Computed values

DFT (PBEsol) predicts that Al<sub>5</sub>GaN<sub>6</sub> (space group #157) has a formation enthalpy of -1.4 eV atom⁻¹. DFT (PBE) gives Al<sub>3</sub>GaAs<sub>4</sub> (space group #215) a formation enthalpy of -0.4 eV atom⁻¹. DFT (LDA) predicts that a sheet of Sc<sub>2</sub>SeTe<sub>2</sub> (space group #166) (1-layer-thick film) (remark: doubtful: it includes the strain energy of another functional's geometry) has a formation enthalpy of -1.3 eV atom⁻¹. DFT (PBEsol) predicts that NbSiC<sub>2</sub> (space group #160) has a formation enthalpy of 0.1 eV atom⁻¹. MACE-MPA-0 (machine-learned potential) predicts that Mo<sub>3</sub>Fe<sub>3</sub>Al<sub>2</sub>C<sub>2</sub> (space group #115) has a formation enthalpy of 0.0 eV atom⁻¹. DFT (r2SCAN) predicts that zircon-type scandium arsenate (space group #141) (remark: doubtful: it includes the strain energy of another functional's geometry) has a formation enthalpy of -2.5 eV atom⁻¹. DFT (r2SCAN) gives Ga<sub>3</sub>Al<sub>2</sub>P<sub>3</sub>As<sub>2</sub> (space group #8) (remark: doubtful: it includes the strain energy of another functional's geometry) a formation enthalpy of -0.6 eV atom⁻¹. DFT (PBEsol) predicts that Ga<sub>4</sub>AlAsP<sub>3</sub>Sb (space group #8) has a formation enthalpy of -0.3 eV atom⁻¹. DFT (PBEsol) gives Ru<sub>2</sub>PtAg (space group #156) a formation enthalpy of 0.1 eV atom⁻¹. PBEsol+D3(BJ) gives CdHgTe<sub>2</sub> (space group #156) (remark: doubtful: it includes the strain energy of another functional's geometry) a formation enthalpy of -0.1 eV atom⁻¹. MS2 gives ReSTe (space group #186) (remark: doubtful: it includes the strain energy of another functional's geometry) a formation enthalpy of 0.0 eV atom⁻¹. DFT (PBEsol) gives CsCl-type MnRh a formation enthalpy of -0.1 eV atom⁻¹.